When a surface Al atom (bonded to F and 4 O, and to As of the adsorbate; 1.8 Å below the adsorbate-free surface's top heavy atom) beside intact adsorbed AsH3 on amorphous Al<sub>2</sub>O<sub>3</sub> with 7.2 F atoms/nm² (θ = 0.90 nm⁻²) is calculated with HSE06 ΔSCF on r2SCAN+rVV10 geometries (remark: its lab check passed, but had no case like this; one small patch, and a learned potential made the glass; the surface is metastable, as it has a lower form), the binding energy offset of the aluminum 2p3/2 photoemission peak from the substrate's own peak is 0.52 eV.
When a surface Al atom (bonded to 3 N, and to C of the adsorbate; 0.1 Å above the adsorbate-free surface's top heavy atom) beside reacted AlEt3 (split into C4H10Al (on Al and N) and C2H5 (on Al)) on bare AlN(10-10) (coverage 1.08 per nm²) is calculated with r2SCAN ΔSCF on r2SCAN+rVV10 geometries (remark: its lab check passed, but had no case like this; other products may be lower), the binding energy offset of the aluminum 2p3/2 photoemission peak from the substrate's own peak is -0.03 eV, the initial-state part of BE(Al 2p3/2) − BE(substrate Al 2p3/2) is -0.09 eV and the core-hole screening contribution to the Al 2p3/2 BE shift relative to the substrate signal is 0.06 eV.